DFT results

r2SCAN+U run on CsCo2PuCl8 (space group R32) finished: E_VBM − E_VBM(opposite spin) = 0.52 eV, opposite-spin conduction band edge above the CBM = 1.60 eV
r2SCAN run on MgN8Na4Np3 (space group #166) finished: E_VBM − E_VBM(opposite spin) = 0.10 eV, opposite-spin conduction band edge above the CBM = 0.16 eV
r2SCAN+rVV10 run on CeK3S6U2 (space group #12) finished: E_VBM − E_VBM(opposite spin) = 2.72 eV, opposite-spin conduction band edge above the CBM = 0.40 eV
r2SCAN+U run on O6W2Zn (space group #9) finished: E_VBM − E_VBM(opposite spin) = 0.01 eV, opposite-spin conduction band edge above the CBM = 0.36 eV
r2SCAN+rVV10 run on matlockite-type EuFI finished: E_VBM − E_VBM(opposite spin) = 3.14 eV, opposite-spin conduction band edge above the CBM = 0.35 eV
r2SCAN+U run on spinel Cr2HgO4 finished: E_VBM − E_VBM(opposite spin) = 0.90 eV, opposite-spin conduction band edge above the CBM = 0.41 eV
r2SCAN+rVV10 run on C22H24CuN4O4 (space group #2) finished: E_VBM − E_VBM(opposite spin) = 0.48 eV, opposite-spin conduction band edge above the CBM = 1.41 eV
r2SCAN+U run on Br6In2U (space group #14) finished: E_VBM − E_VBM(opposite spin) = 0.04 eV, opposite-spin conduction band edge above the CBM = 0.95 eV
r2SCAN+rVV10 run on Br6CaU (space group #15) finished: E_VBM − E_VBM(opposite spin) = 1.47 eV, opposite-spin conduction band edge above the CBM = 0.86 eV
r2SCAN+rVV10 run on C10H18N2NiO8 (space group #14) finished: E_VBM − E_VBM(opposite spin) = 0.32 eV, opposite-spin conduction band edge above the CBM = 0.30 eV
r2SCAN+rVV10 run on Br6PaRbTl (space group #163) finished: E_VBM − E_VBM(opposite spin) = 1.86 eV, opposite-spin conduction band edge above the CBM = 0.41 eV
r2SCAN+U run on Co3CrLa4O12 (space group #2) finished: E_VBM − E_VBM(opposite spin) = 0.76 eV, opposite-spin conduction band edge above the CBM = 0.05 eV
r2SCAN+U run on F6LiScV (space group #102) finished: E_VBM − E_VBM(opposite spin) = 4.97 eV, opposite-spin conduction band edge above the CBM = 0.04 eV
r2SCAN+rVV10 run on Tl3Ce2NpS6 (space group C2/m) finished: E_VBM − E_VBM(opposite spin) = 1.23 eV, opposite-spin conduction band edge above the CBM = 0.29 eV
r2SCAN+U run on LiWP2O7 (space group P21) finished: E_VBM − E_VBM(opposite spin) = 2.27 eV, opposite-spin conduction band edge above the CBM = 0.31 eV
r2SCAN+rVV10 run on AmCl4Cs3O2 (space group #15) finished: E_VBM − E_VBM(opposite spin) = 1.44 eV, opposite-spin conduction band edge above the CBM = 1.59 eV